{"formula": "gamma TiAl", "case": "ruthenium-on-titanium substitution, 12.5% Ru", "xc": "HSE06 hybrid DFT", "density of states within about 0.4 eV of the Fermi energy [states/eV per atom]": 0.527}
{"formula": "B19 TiPd", "sg": "Pmma", "case": "(100) surface, 13.6 Å film", "xc": "PET-OMat-S (machine-learned potential)", "surface energy per unit area [J/m^2]": 1.59}
{"formula": "Ti3AlC2", "sg": "P63/mmc, no. 194", "case": "phosphorus-on-carbon substitution, 1 in 16", "xc": "DFT (PBEsol)", "substitution energy E_sub [eV]": 0.97}
{"formula": "Ti3Ir2NiGa2Si", "sg": "Amm2, no. 38", "xc": "DFT-LDA", "cell volume per atom [Å^3/atom]": 13.8}